First-principles data

When orthorhombic RbIrOsO₆ (space group Imma) is calculated with r2SCAN meta-GGA, the Os–O nearest-neighbor distance is 1.87 Å, the Ir–O nearest-neighbor distance is 1.92 Å and the Rb–O nearest-neighbor distance is 3.02 Å.
We ran r²SCAN+rVV10 on monoclinic CsPrTiS₄ (space group P2₁/m) and found that its Ti–S nearest-neighbor distance is 2.22 Å, its Pr–S nearest-neighbor distance is 2.90 Å and its Cs–S nearest-neighbor distance is 3.45 Å.
When monoclinic CuSbBO₅ (space group C2/c) is calculated with r2SCAN meta-GGA, the B–O nearest-neighbor distance is 1.44 Å, the Cu–O nearest-neighbor distance is 1.90 Å and the Sb–O nearest-neighbor distance is 1.94 Å.
When tetragonal Sr₂MnPd₃Ge₄ (space group P4̄m2) is calculated with r2SCAN meta-GGA, the Pd–Ge nearest-neighbor distance is 2.54 Å, the Mn–Ge nearest-neighbor distance is 2.56 Å and the Sr–Pd nearest-neighbor distance is 3.34 Å.
We ran r2SCAN meta-GGA on tetragonal TiTa₂Mn₃ (space group P4/mmm) and found that its Ta–Mn nearest-neighbor distance is 2.61 Å and its Ti–Mn nearest-neighbor distance is 2.61 Å.
When P4O3S6 (space group P21/m) is calculated with r²SCAN+rVV10, the P–O nearest-neighbor distance is 1.62 Å and the P–S nearest-neighbor distance is 1.89 Å.
When orthorhombic La₃IrZn (space group Fmmm) is calculated with r2SCAN meta-GGA, the distance between nearest zinc atoms is 2.45 Å and the La–Ir nearest-neighbor distance is 3.06 Å.
We ran r²SCAN+rVV10 on monoclinic AgScTe₃ (space group P2₁/m) and found that its distance between nearest tellurium atoms is 2.78 Å, its Ag–Te nearest-neighbor distance is 2.79 Å and its Sc–Te nearest-neighbor distance is 2.94 Å.
When Tl2SnAs2O6 (space group P-3m1) is calculated with r²SCAN+rVV10, the As–O nearest-neighbor distance is 1.77 Å, the Sn–O nearest-neighbor distance is 2.08 Å and the Tl–As nearest-neighbor distance is 3.04 Å.
When orthorhombic Dy₃GaO₆ (space group Cmc2₁) is calculated with r2SCAN meta-GGA, the Ga–O nearest-neighbor distance is 1.83 Å and the Dy–O nearest-neighbor distance is 2.20 Å.
We ran r²SCAN+U on triclinic LiIn₂TiCl₆ (space group P1̄) and found that its Ti–Cl nearest-neighbor distance is 2.39 Å, its Li–Cl nearest-neighbor distance is 2.53 Å and its In–Cl nearest-neighbor distance is 3.20 Å.
When Li3Au5 (space group Cmmm) is calculated with r2SCAN meta-GGA, the Li–Au nearest-neighbor distance is 2.62 Å and the distance between nearest gold atoms is 2.75 Å.
We ran r2SCAN meta-GGA on trigonal ZrRh₃Ga₂ (space group P3̄m1) and found that its Rh–Ga nearest-neighbor distance is 2.50 Å and its Zr–Rh nearest-neighbor distance is 2.71 Å.
We ran r2SCAN meta-GGA on cubic Eu₄Os₆O₁₉ (space group I23) and found that its Os–O nearest-neighbor distance is 1.93 Å and its Eu–O nearest-neighbor distance is 2.38 Å.
We ran r2SCAN meta-GGA on tetragonal YMg₂Pd₅ (space group I4/mmm) and found that its Mg–Pd nearest-neighbor distance is 2.69 Å, its distance between nearest palladium atoms is 2.92 Å and its Y–Pd nearest-neighbor distance is 2.92 Å.
When monoclinic RaSr(O₂)₂ (space group C2/m) is calculated with r2SCAN meta-GGA, the distance between nearest oxygen atoms is 1.48 Å, the Sr–O nearest-neighbor distance is 2.44 Å and the Ra–O nearest-neighbor distance is 2.74 Å.
When monoclinic Ba₃Si₂N₂ (space group P2₁/m) is calculated with r²SCAN+rVV10, the Si–N nearest-neighbor distance is 1.73 Å, the distance between nearest silicon atoms is 2.40 Å and the Ba–N nearest-neighbor distance is 2.70 Å.
We ran r2SCAN meta-GGA on Sc3HfZr (space group C2/m) and found that its distance between nearest zirconium atoms is 2.77 Å, its Hf–Zr nearest-neighbor distance is 3.04 Å, its Sc–Zr nearest-neighbor distance is 3.07 Å and its distance between nearest scandium atoms is 3.14 Å.
We ran r2SCAN meta-GGA on FeIr2Al3 (space group P4/mmm) and found that its Fe–Al nearest-neighbor distance is 2.47 Å and its Ir–Al nearest-neighbor distance is 2.57 Å.
When Y2NiPdO6 (space group P21/c) is calculated with r²SCAN+U, the Pd–O nearest-neighbor distance is 2.00 Å, the Ni–O nearest-neighbor distance is 2.02 Å and the Y–O nearest-neighbor distance is 2.23 Å.
When monoclinic V₅Ru₂ (space group C2/m) is calculated with r2SCAN meta-GGA, the distance between nearest vanadium atoms is 2.56 Å and the V–Ru nearest-neighbor distance is 2.57 Å.
When orthorhombic Ba₆Ge₂Bi (space group Immm) is calculated with r2SCAN meta-GGA, the distance between nearest germanium atoms is 2.62 Å, the Ba–Ge nearest-neighbor distance is 3.34 Å and the Ba–Bi nearest-neighbor distance is 3.63 Å.
When monoclinic Sr₅C₄S (space group Cm) is calculated with r²SCAN+rVV10, the distance between nearest carbon atoms is 1.27 Å, the Sr–C nearest-neighbor distance is 2.62 Å and the Sr–S nearest-neighbor distance is 2.90 Å.
When orthorhombic PdZnAl₃ (space group Cmce) is calculated with r2SCAN meta-GGA, the Pd–Al nearest-neighbor distance is 2.48 Å and the Zn–Al nearest-neighbor distance is 2.69 Å.